Q: What does optB88-vdW give for a P-on-S substitution (4-fold site) in rhombohedral Ir₃S₈ (R3̄, No. 148) (substitution level 1/24)?
A: The DOS near EF (about ±0.4 eV) is 0.149 states/eV per atom.

Task: estimate the r2SCAN meta-GGA result for a Na-on-Ti substitution (next to 10 Pd and 4 Ti) in tetragonal Ti₃Pd₅ (P4/mmm, No. 123) (substitution level 1/12).
Answer: DOS near EF (about ±0.4 eV) 0.740 states/eV per atom

Task: estimate the WC result for A15 Ta₃Au (Pm3̄n, No. 223).
Answer: DOS near EF (about ±0.4 eV) 1.125 states/eV per atom

Task: estimate the DFT (PBEsol) result for a neutral Pt antisite on the Cu site (site 1 of 2) in tetragonal PtCu₆Zn (P4/mmm, No. 123) (32-atom supercell).
Answer: DOS near EF (about ±0.4 eV) 0.307 states/eV per atom

Task: estimate the DFT (PBEsol) result for a neutral missing Al atom in tetragonal LaAl₂Si₂ (I4/mmm, No. 139) (45-atom supercell).
Answer: DOS near EF (about ±0.4 eV) 0.486 states/eV per atom

Q: What does r2SCAN+rVV10 give for a neutral Pt antisite on the Se site (site 3 of 5) in triclinic Pt₄SSe₅Te₂ (P1, No. 1) (24-atom supercell)?
A: The DOS near EF (about ±0.4 eV) is 0.220 states/eV per atom.

Q: What does HSE06 hybrid DFT give for La substituting for Ba in Ba2Mg6In (C2/m) (1 in 8)?
A: The DOS near EF (about ±0.4 eV) is 0.516 states/eV per atom.

Task: estimate the mBEEF result for an Ag-on-Ti substitution in h-TiAl₂ (8.33% Ag substitution).
Answer: DOS near EF (about ±0.4 eV) 0.452 states/eV per atom

Task: estimate the DFT-LDA result for PtPdNi2Si2 (P4mm).
Answer: DOS near EF (about ±0.4 eV) 0.206 states/eV per atom

Q: What does HSEsol give for Hg substituting for Al in Rh2CuAl (P4/mmm) (1 in 8)?
A: The DOS near EF (about ±0.4 eV) is 0.602 states/eV per atom.

Task: estimate the HSE06 hybrid DFT result for a Li-on-Ni substitution (site 1 of 2) in T′-La438 (substitution level 1/6).
Answer: DOS near EF (about ±0.4 eV) 0.031 states/eV per atom, spin polarisation near the Fermi level 99.51 %, net spin magnetic moment per cell 3 μ_B and largest atomic spin magnetic moment 0.866 μ_B

Q: What does v2-sregTM give for a Zr-on-U substitution in tetragonal UFeC₂ (P4/nmm, No. 129) (substitution level 1/8)?
A: The DOS near EF (about ±0.4 eV) is 0.969 states/eV per atom.

Task: estimate the HSE06 hybrid DFT result for hexagonal Au₂Cu (P6̄2m, No. 189).
Answer: DOS near EF (about ±0.4 eV) 0.239 states/eV per atom

Q: What does r2SCAN meta-GGA give for a neutral missing N atom in trigonal TaVN (P3m1, No. 156) (27-atom supercell)?
A: The DOS near EF (about ±0.4 eV) is 0.603 states/eV per atom.

Task: estimate the HSE06 hybrid DFT result for Zr substituting for Ta in TaWMoP3 (R3) (1 in 4).
Answer: DOS near EF (about ±0.4 eV) 0.376 states/eV per atom

Task: estimate the HSE06 hybrid DFT result for a neutral missing Pt atom (next to 4 Ag and 8 Pt) in tetragonal HfPt₆Ag (P4/mmm, No. 123) (32-atom supercell).
Answer: DOS near EF (about ±0.4 eV) 0.623 states/eV per atom